compound  space group  case  functional  remark  isotropic ⁴⁵Sc hyperfine coupling a [MHz]  axial ⁴⁵Sc hyperfine coupling b (A∥ = a + 2b) [MHz]
HfZrO4  Pc  Sc on Hf's site next to Ti on Hf's site, polar orthorhombic phase, Hf and Zr in alternate (001) planes, charge 0, spin 1/2, about C1 symmetry, nucleus: Sc with 7 O at 2.10 to 2.32 Å, part of the defect, 2.16 Å from the atom with the most spin  DD-PBE0 on HSE06 geometries  transition-metal guests' couplings missed their lab check; a lower, rearranged state exists  -14.0  0.28
baddeleyite (ZrO2)  -  defect pair of substitutional scandium on the zirconium site and substitutional scandium on the zirconium site (Sc_Zr–Sc_Zr), charge -1, spin 1/2, about C1 symmetry, nucleus: Sc with 7 O at 2.06 to 2.35 Å, part of the defect, 2.19 Å from the atom with the most spin  PBEsol on HSE06 geometries  transition-metal guests' couplings missed their lab check; this charge is never the stable one  -10.0  -0.25